First-principles data

Crystal  Case  Functional  Result
[Zn(C₄H₅NO₄)(H₂O)₃](aq)  octahedral, singlet, ligand bound by 1 amine N and 2 carboxyl O; ligand, in any protonation state: L-aspartate  B3LYP-D4/C-PCM with 12 explicit outer waters  Zn–O(ligand carboxyl) bond distance (mean) 2.126 Å; average Zn–N(amine) bond length 2.112 Å; average zinc–water bond length 2.163 Å; total number of HBs donated to the outer solvating waters 7; number of H-bonds accepted by the solute from the outer waters 6
[Zn(C₂O₄)(OH)(H₂O)₂]− in water  trigonal bipyramidal, singlet, ligand bound by 2 carboxyl O; ligand, in any protonation state: oxalate  B3LYP-D4/C-PCM with 12 explicit outer waters  Zn–O(ligand carboxyl) bond distance (mean) 2.100 Å; mean Zn–OH bond distance 1.951 Å; average zinc–water bond length 2.103 Å; total number of HBs donated to the outer solvating waters 5; number of H-bonds accepted by the solute from the outer waters 7
aqueous [Zn(CHO2)(H2O)5]⁺  octahedral, singlet, ligand bound by 1 carboxyl O; ligand, in any protonation state: formate  B3LYP-D4/C-PCM with 12 explicit outer waters  Zn–O(ligand carboxyl) bond distance (mean) 2.118 Å; average zinc–water bond length 2.141 Å; total number of HBs donated to the outer solvating waters 9; number of H-bonds accepted by the solute from the outer waters 4